DFT results

HSE06 on r²SCAN geometries gives a Zn atom (bonded to 4 O; 3.53 Å from the defect) at an O vacancy holding one H (charge +1; as H on metal; the missing O was bonded to 1 In and 3 Zn; nearest metals Zn at 2.0 Å, Zn at 2.1 Å, In at 2.4 Å, Zn at 2.8 Å and Zn at 3.4 Å) in amorphous In-Zn oxide (In:Zn = 1:3) (remark: such values missed their lab check; a learned potential made the glass) a ⁶⁷Zn quadrupole coupling constant (C_Q) of 16.6 MHz.